When Ag$_3$Pd$_3$Sn$_2$ (Pmm2, #25) is calculated with MACE-MPA-0 (machine-learned potential), the lowest optical phonon at the zone centre (negative if imaginary) is 49.05 cm⁻¹. We ran PET-MAD-S 1.6 (machine-learned potential) on HfMg$_4$N$_4$ (P$\bar{4}$3m, #215) and found that its lowest optical phonon at the zone centre (negative if imaginary) is 208.1 cm⁻¹.